With DFT (r2SCAN), we obtain for an O atom (bonded to 1 In and 2 Ga; 3.64 Å from the defect) at interstitial H (charge -1; as H on metal; nearest metals Ga at 1.8 Å, In at 1.9 Å, Zn at 3.0 Å, In at 3.4 Å and In at 3.4 Å) in amorphous oxide with a metal composition of In:Ga:Zn = 3:1:1 (remark: such values missed their lab check; a learned potential made the glass; usually not the lowest form at this charge) a quadrupole coupling C_Q of ¹⁷O of 4.74 MHz and a field-gradient asymmetry η of 0.76.
With DFT (r2SCAN), we obtain for an O atom (neighbours Zn at 1.83 Å (which has 3 O), Zn at 2.07 Å (4 O), Zn at 2.08 Å (4 O), Zn at 2.09 Å (4 O); 2.38 Å from the defect) at an O vacancy (charge +2; the missing O was bonded to 1 In and 3 Zn; nearest metals Zn at 2.1 Å, Zn at 2.3 Å, In at 2.6 Å, Zn at 2.9 Å and Zn at 2.9 Å) in amorphous InZnO_x (In/Zn = 1/2) (remark: such values missed their lab check; a learned potential made the glass) a quadrupole coupling C_Q of ¹⁷O of 4.15 MHz and a field-gradient asymmetry η of 0.32.
With HSE06 on r2SCAN geometries, we obtain for an O atom (bonded to 3 Ga; 2.63 Å from the defect) at an O vacancy with one H 2.4 Å away (charge -1; as H on metal; the missing O was bonded to 1 In and 2 Ga; the metals nearest to the vacant site are Ga at 1.3 Å, In at 1.9 Å, Ga at 2.2 Å, Ga at 3.6 Å and In at 3.6 Å) in amorphous InGaO_x (In/Ga = 1/1) (remark: such values missed their lab check; a learned potential made the glass; metals trap two of the electrons, and in HSE06 such forms are almost never as stable as charge +1; the sign means little, as η is near 1) a quadrupole coupling C_Q of ¹⁷O of 5.41 MHz.
With HSE06 on r2SCAN geometries, we obtain for an O atom (bonded to 2 Ga and 1 Zn; 3.36 Å from the defect) at an O vacancy holding two H (charge +2; as one H on metal and a hydroxyl; the missing O was bonded to 2 Ga and 1 Zn; nearest metals Ga at 1.8 Å, Ga at 2.1 Å, Zn at 2.5 Å, Ga at 2.9 Å and Ga at 3.1 Å) in amorphous GaZnO_x (Ga/Zn = 5/1) (remark: such values missed their lab check; a learned potential made the glass) a quadrupole coupling C_Q of ¹⁷O of 6.10 MHz.
With DFT (r2SCAN), we obtain for an O atom (bonded to 1 Ga and 3 Zn at 1.86 to 2.04 Å) in amorphous GaZnO_x (Ga/Zn = 1/1) (quenched sample no. 8, free of defects) (remark: such values missed their lab check; a learned potential made the glass) a quadrupole coupling C_Q of ¹⁷O of -2.87 MHz and a field-gradient asymmetry η of 0.51.
With HSE06 on r2SCAN geometries, we obtain for an O atom (bonded to 3 In and 1 Ga; 3.71 Å from the defect) (the higher in coupling of 2 such) at interstitial H (charge -1; as a hydroxyl; nearest metals Ga at 2.3 Å, In at 2.6 Å, In at 2.8 Å, Ga at 3.0 Å and In at 3.3 Å) in amorphous In-Ga oxide (In:Ga = 3:1) (remark: such values missed their lab check; a learned potential made the glass; the structure isn't a minimum in HSE06; it may ionize in a larger cell; metals trap two of the electrons, and in HSE06 such forms are almost never as stable as charge +1; includes a lasting rearrangement of the glass) a quadrupole coupling C_Q of ¹⁷O of 3.50 MHz.
Calculations on an O atom (bonded to 1 In and 2 Ga; 2.76 Å from the defect) at an O vacancy (charge +2; the missing O was bonded to 1 In and 2 Ga; nearest metals Ga at 2.1 Å, Ga at 2.2 Å, In at 2.3 Å, Ga at 3.2 Å and In at 3.5 Å) in amorphous In-Ga oxide (In:Ga = 2:1) with LAK on r2SCAN geometries (remark: such values missed their lab check; a learned potential made the glass) yield a quadrupole coupling C_Q of ¹⁷O of 5.89 MHz.
With HSE06 on r2SCAN geometries, we obtain for an O atom (bonded to 1 In and 2 Ga at 1.79 to 2.02 Å) in amorphous InGaO_x (In/Ga = 1/5) (quenched sample no. 3, free of defects) (remark: such values missed their lab check; a learned potential made the glass) a quadrupole coupling C_Q of ¹⁷O of 6.03 MHz.
Calculations on an O atom (bonded to 1 Ga and 3 Zn at 1.81 to 2.21 Å) in amorphous GaZnO_x (Ga/Zn = 1/2) (quenched sample no. 4, free of defects) with DFT (r2SCAN) (remark: such values missed their lab check; a learned potential made the glass) yield a quadrupole coupling C_Q of ¹⁷O of -3.36 MHz and a field-gradient asymmetry η of 0.48.
With HSE06 on r2SCAN geometries, we obtain for an O atom (bonded to 2 In, 1 Ga and 1 Zn; 3.08 Å from the defect) at an O vacancy with one H 2.3 Å away (charge -1; as H on metal; the missing O was bonded to 2 In and 1 Ga; the metals nearest to the vacant site are Ga at 1.4 Å, In at 1.8 Å, In at 2.2 Å, Ga at 3.3 Å and Zn at 3.5 Å) in a-InGaZnO4 (cooling rate 3 K/ps) (remark: such values missed their lab check; a learned potential made the glass; metals trap two of the electrons, and in HSE06 such forms are almost never as stable as charge +1) a quadrupole coupling C_Q of ¹⁷O of 2.74 MHz.
With DFT (r2SCAN), we obtain for an O atom (bonded to 3 In; 3.65 Å from the defect) at an O vacancy with one H 2.6 Å away (charge -1; as H on metal; the missing O was bonded to 3 In; the metals nearest to the vacant site are In at 1.9 Å, In at 2.2 Å, In at 2.3 Å, In at 2.9 Å and Zn at 3.2 Å) in amorphous oxide with a metal composition of In:Ga:Zn = 10:1:1 (remark: such values missed their lab check; a learned potential made the glass; it may ionize in a larger cell; metals trap two of the electrons, and in HSE06 such forms are almost never as stable as charge +1) a quadrupole coupling C_Q of ¹⁷O of 3.54 MHz and a field-gradient asymmetry η of 0.19.
Calculations on an O atom (bonded to 2 In, 1 Ga and 1 Zn; 2.73 Å from the defect) at an O vacancy holding one H (charge +1; as H on metal; the missing O was bonded to 4 In; nearest metals In at 2.1 Å, In at 2.2 Å, In at 2.4 Å, In at 2.7 Å and Zn at 3.0 Å) in amorphous oxide with a metal composition of In:Ga:Zn = 2:1:3 with HSE06 on r2SCAN geometries (remark: such values missed their lab check; a learned potential made the glass) yield a quadrupole coupling C_Q of ¹⁷O of 2.91 MHz.
With HSE06 on r2SCAN geometries, we obtain for an O atom (bonded to 4 In at 2.13 to 2.29 Å) (the higher in coupling of 2 such) in In2O3 in the amorphous phase (quenched sample no. 7, free of defects) (remark: such values missed their lab check; a learned potential made the glass; the sign means little, as η is near 1) a quadrupole coupling C_Q of ¹⁷O of -2.12 MHz.
Calculations on an O atom (bonded to 1 In, 1 Ga and 1 Zn; 2.83 Å from the defect) at an O vacancy holding two H (charge 0; as two H on metals; the missing O was bonded to 3 Ga and 1 Zn; nearest metals Ga at 1.7 Å, Ga at 2.0 Å, Ga at 2.4 Å, Zn at 2.7 Å and Ga at 3.5 Å) in amorphous oxide with a metal composition of In:Ga:Zn = 1:4:1 with LAK on r2SCAN geometries (remark: such values missed their lab check; a learned potential made the glass) yield a quadrupole coupling C_Q of ¹⁷O of 4.77 MHz.
With LAK on r2SCAN geometries, we obtain for an O atom (bonded to 3 Ga; 3.03 Å from the defect) at an O vacancy holding one H (charge +1; as H on metal; the missing O was bonded to 3 Ga; nearest metals Ga at 1.9 Å, Ga at 2.0 Å, Ga at 2.4 Å, Ga at 2.8 Å and Ga at 3.6 Å) in Ga2O3 in the amorphous phase (remark: such values missed their lab check; a learned potential made the glass) a quadrupole coupling C_Q of ¹⁷O of 6.97 MHz.
Calculations on an O atom (bonded to 2 In and 2 Ga; 2.86 Å from the defect) at an O vacancy holding one H (charge -1; as H on metal; the missing O was bonded to 1 In and 2 Ga; nearest metals Ga at 1.9 Å, In at 2.0 Å, Ga at 2.5 Å, Zn at 2.7 Å and In at 3.1 Å) in amorphous In-Ga-Zn oxide (In:Ga:Zn = 1:2:1) with DFT (r2SCAN) (remark: such values missed their lab check; a learned potential made the glass; metals trap two of the electrons, and in HSE06 such forms are almost never as stable as charge +1; includes a lasting rearrangement of the glass) yield a quadrupole coupling C_Q of ¹⁷O of -2.24 MHz and a field-gradient asymmetry η of 0.47.
Calculations on an O atom (bonded to 1 In and 2 Ga at 1.84 to 2.08 Å) in amorphous oxide with a metal composition of In:Ga:Zn = 2:3:1 (quenched sample no. 7, free of defects) with DFT (r2SCAN) (remark: such values missed their lab check; a learned potential made the glass) yield a quadrupole coupling C_Q of ¹⁷O of 5.23 MHz and a field-gradient asymmetry η of 0.42.
Calculations on an O atom (bonded to 1 Ga and 3 Zn at 1.89 to 2.10 Å) in amorphous GaZnO_x (Ga/Zn = 1/5) (quenched sample no. 7, free of defects) with HSE06 on r2SCAN geometries (remark: such values missed their lab check; a learned potential made the glass) yield a quadrupole coupling C_Q of ¹⁷O of -1.73 MHz.
With HSE06 on r2SCAN geometries, we obtain for an O atom (bonded to 1 Ga and 3 Zn; 2.75 Å from the defect) at an O vacancy (charge 0; the missing O was bonded to 2 Ga and 1 Zn; nearest metals Zn at 1.5 Å, Ga at 1.8 Å, Ga at 2.1 Å, Zn at 3.1 Å and Zn at 3.3 Å) in amorphous oxide with a metal composition of In:Ga:Zn = 1:1:2 (remark: such values missed their lab check; a learned potential made the glass; includes a lasting rearrangement of the glass; the sign means little, as η is near 1) a quadrupole coupling C_Q of ¹⁷O of -2.97 MHz.
Calculations on an O atom (bonded to 3 In and 1 Zn; 3.58 Å from the defect) at an O vacancy with one H 2.3 Å away (charge -1; as H on metal; the missing O was bonded to 1 In and 3 Zn; the metals nearest to the vacant site are In at 1.5 Å, Zn at 1.7 Å, Zn at 1.9 Å, Zn at 2.4 Å and Zn at 3.4 Å) in amorphous InZnO_x (In/Zn = 1/1) with LAK on r2SCAN geometries (remark: such values missed their lab check; a learned potential made the glass; it may ionize in a larger cell; metals trap two of the electrons, and in HSE06 such forms are almost never as stable as charge +1) yield a quadrupole coupling C_Q of ¹⁷O of 2.37 MHz.
Calculations on an O atom (bonded to 3 In; 3.79 Å from the defect) at interstitial H (charge -1; as a hydroxyl; nearest metals Zn at 2.2 Å, In at 2.3 Å, In at 2.6 Å, In at 2.8 Å and In at 3.4 Å) in amorphous InZnO_x (In/Zn = 5/1) with LAK on r2SCAN geometries (remark: such values missed their lab check; a learned potential made the glass; it may ionize in a larger cell; metals trap two of the electrons, and in HSE06 such forms are almost never as stable as charge +1) yield a quadrupole coupling C_Q of ¹⁷O of 5.13 MHz.
With DFT (r2SCAN), we obtain for an O atom (bonded to 2 Ga and 1 Zn; 3.40 Å from the defect) at an O vacancy (charge 0; the missing O was bonded to 1 In and 2 Zn; nearest metals Zn at 1.8 Å, In at 1.8 Å, Zn at 1.8 Å, In at 3.4 Å and In at 3.4 Å) in amorphous oxide with a metal composition of In:Ga:Zn = 1:3:2 (remark: such values missed their lab check; a learned potential made the glass) a quadrupole coupling C_Q of ¹⁷O of 4.93 MHz and a field-gradient asymmetry η of 0.55.
With HSE06 on r2SCAN geometries, we obtain for an O atom (bonded to 2 In and 1 Ga; 3.78 Å from the defect) at an O vacancy holding two H (charge +2; as one H on metal and a hydroxyl; the missing O was bonded to 2 In and 2 Ga; nearest metals Ga at 1.7 Å, In at 2.3 Å, In at 2.4 Å, Ga at 2.6 Å and In at 3.5 Å) in amorphous oxide with a metal composition of In:Ga:Zn = 3:2:1 (remark: such values missed their lab check; a learned potential made the glass) a quadrupole coupling C_Q of ¹⁷O of 5.89 MHz.
Calculations on an O atom (neighbours Zn at 1.95 Å (which has 4 O), Zn at 1.95 Å (4 O), Zn at 2.03 Å (5 O), Zn at 2.29 Å (4 O); 3.33 Å from the defect) at an O vacancy holding one H (charge +1; as H on metal; the missing O was bonded to 1 In and 3 Zn; nearest metals Zn at 2.1 Å, Zn at 2.2 Å, Zn at 2.4 Å, In at 2.4 Å and Zn at 3.1 Å) in amorphous In-Zn oxide (In:Zn = 1:5) with HSE06 on r2SCAN geometries (remark: such values missed their lab check; a learned potential made the glass) yield a quadrupole coupling C_Q of ¹⁷O of -3.60 MHz and a field-gradient asymmetry η of 0.70.